First-principles data

bare (111) slab of bixbyite-phase In2O3, surface In atom (bonded to 5 O, and to Cl of the adsorbate; 1.1 Å below the adsorbate-free surface's top heavy atom; one of 3 alike) beside reacted HfCl4 (split into Cl3Hf (on In and O) and Cl (on In)), coverage 0.56 × 10¹⁴ cm⁻² / r2SCAN ΔSCF on r2SCAN+rVV10 geometries (remark: its lab check passed, but had no case like this; other products may be lower) / In 3d5/2 chemical shift referenced to the substrate's own In 3d5/2 line: 0.47 eV / initial-state component of the In 3d5/2 binding energy shift with respect to the substrate line: 0.43 eV / ΔBE_final(In 3d5/2) vs. substrate peak: 0.04 eV